Computed values

crystal	space group	system	functional	result
tetragonal Ti4WPd3	#123	-	WC	DOS near EF (about ±0.2 eV) 1.214 states/eV per atom
hexagonal Ta2Ti3N5	#187	on the lattice of Ta2W3N5	r²SCAN+D3(BJ)-ATM	DOS near EF (about ±0.2 eV) 0.275 states/eV per atom; spin polarization ratio near the Fermi energy -72.13 %; maximum local spin moment 0.598 μ_B
trigonal Zr3SeTe5	#156	+0.8% biaxial strain in the (0001) plane	r²SCAN+rVV10	DOS near EF (about ±0.2 eV) 0.194 states/eV per atom
orthorhombic BaIn2	#74	+1.5% biaxial strain in the (001) plane, other dimensions held	r2SCAN	DOS near EF (about ±0.2 eV) 0.193 states/eV per atom; elastic strain energy 3.607 meV atom⁻¹; avg. in-plane stress (+ = tension) 1.127 GPa